{"formula": "orthorhombic ordered CaSe0.8S0.2", "sg": "Immm, no. 71", "xc": "r2SCAN+rVV10", "electron effective mass for density of states calculations [mₑ]": 1.0, "electron effective density of states (Nc) at 300 K [cm^-3]": 2.5e+19, "energy difference between the first and second conduction bands [eV]": 0.04, "hole effective mass mp* [mₑ]": 0.75, "valence-band density-of-states effective mass [mₑ]": 0.90, "valence band effective density of states Nv at 300 K [cm^-3]": 2.1e+19}